Compound; System; Functional; Remark; Bond dissociation energy at 0 K [eV]
FeBr(CO)(g) dissociating to FeBr(g) and CO(g); -; CCSD(T)//ωB97X-D3(BJ); "not checked against measurements; a ground state's spin is unsure"; 1.62
removal of one fluorine atom from an isolated CrO2F molecule to leave CrO2; -; ωB97M-V//ωB97X-D3(BJ); "not checked against measurements; the double hybrid and the other functionals disagree"; 4.78
gas-phase dissociation Zn(CH2tBu)Cl → Zn(CH2tBu) + Cl; -; r2SCAN-D4//ωB97X-D3(BJ); not checked against measurements; 4.65
gas-phase dissociation RuCpCl → RuCp + Cl; -; ωB97M-V//ωB97X-D3(BJ); not checked against measurements; 4.85
removal of one iodine atom from an isolated GaFI molecule to leave GaF; -; ωB97M-V//ωB97X-D3(BJ); not checked against measurements; 0.60
the gas-phase dissociation ZrCl(NMe2) → Zr(NMe2) + Cl; -; ωB97M-V//ωB97X-D3(BJ); "not checked against measurements; a ground state's spin is unsure"; 5.17
Nb(NH2)2(g) dissociating to Nb(NH2)(g) and NH2(g); -; B2GP-PLYP-D3(BJ)//ωB97X-D3(BJ); not checked against measurements; 4.07
the gas-phase dissociation HfCp2(OH) → HfCp(OH) + Cp; -; PBE0-D3(BJ)//ωB97X-D3(BJ); not checked against measurements; 4.37
gas-phase atomization of VS to V + S; -; PBE0-D3(BJ)//ωB97X-D3(BJ); "not checked against measurements; a ground state's spin is unsure"; 4.71
gas-phase dissociation BF3(OMe2) → BF3 + Me2O; -; r2SCAN-D4//ωB97X-D3(BJ); not checked against measurements; 0.61
removal of one chlorine atom from an isolated CuClBr molecule to leave CuBr; -; CCSD(T)//ωB97X-D3(BJ); not checked against measurements; 2.46
gas-phase dissociation CF3CH=CF2 → CF2=CH + CF3; parent molecule: 1,1,3,3,3-pentafluoropropene; ωB97M-V//ωB97X-D3(BJ); not checked against measurements; 4.84
removal of one chlorine atom from an isolated HfCl4(AsH3) molecule to leave HfCl3(AsH3); -; B2GP-PLYP-D3(BJ)//ωB97X-D3(BJ); not checked against measurements; 5.18
gas-phase dissociation Zr(vinyl)(OMe)3 → Zr(vinyl)(OMe)2 + OCH3; -; r2SCAN-D4//ωB97X-D3(BJ); not checked against measurements; 4.67
gas-phase dissociation CoCp(CO)(N2) → Co(CO)(N2) + Cp; -; r2SCAN-D4//ωB97X-D3(BJ); "not checked against measurements; a ground state's spin is unsure"; 3.27
the gas-phase dissociation GeCl2Br2 → GeCl2Br + Br; -; CCSD(T)//ωB97X-D3(BJ); not checked against measurements; 3.17
removal of one chlorine atom from an isolated NCl2 molecule to leave NCl; -; r2SCAN-D4//ωB97X-D3(BJ); not checked against measurements; 1.99
gas-phase dissociation phenol → C6H5O (SMILES Oc1[c]cccc1) + H; -; ωB97M-V//ωB97X-D3(BJ); not checked against measurements; 4.83
the gas-phase dissociation AsEt2 → AsEt + C2H5; -; ωB97M-V//ωB97X-D3(BJ); not checked against measurements; 2.44
gas-phase dissociation AlMe2F → AlMeF + CH3; -; B2GP-PLYP-D3(BJ)//ωB97X-D3(BJ); not checked against measurements; 3.48
removal of one oxygen atom from an isolated IrOBr4 molecule to leave IrBr4; -; ωB97M-V//ωB97X-D3(BJ); "not checked against measurements; a ground state's spin is unsure"; 2.88
the gas-phase dissociation Ru(EtCp)Et(CO) → RuEt(CO) + EtCp; -; r2SCAN-D4//ωB97X-D3(BJ); not checked against measurements; 3.96
gas-phase dissociation GeMe2I2 → GeMe2I + I; -; B2GP-PLYP-D3(BJ)//ωB97X-D3(BJ); not checked against measurements; 2.95
the gas-phase dissociation ZrH3Cl → ZrH3 + Cl; -; B2GP-PLYP-D3(BJ)//ωB97X-D3(BJ); not checked against measurements; 5.31